2H-BaNiO3 (space group P63/mmc), As substituting for Ni, 1 in 6 | GGA-PBEsol | substitutional energy -1.5 eV
V6MnCo (space group P4/mmm, no. 123), neutral interstitial H, pure-element reservoirs, 32-atom supercell | GGA-PBEsol | ΔEf 0.1 eV